cubic Ni$_{2}$GeS$_{4}$ [Fd-3m] was studied in PBEsol (remark: doubtful), where its G$_{H}$ equals 18.24 GPa, its modulus of elasticity (Hill average) equals 51.57 GPa and its polycrystalline Poisson's ratio ν (Hill average) equals 0.414.
monoclinic Cr$_{3}$Te$_{2}$Se$_{2}$ [C2/m] was studied in PET-OMat-S (machine-learned potential), where its G$_{H}$ equals 22.01 GPa, its modulus of elasticity (Hill average) equals 56.67 GPa, its polycrystalline Poisson's ratio ν (Hill average) equals 0.287, its polycrystalline longitudinal elastic wave velocity v$_{l}$ equals 3.533 km/s, its speed of sound (shear waves, polycrystal) equals 1.930 km/s and its elastic Debye temperature θ$_{D}$ equals 225.8 K.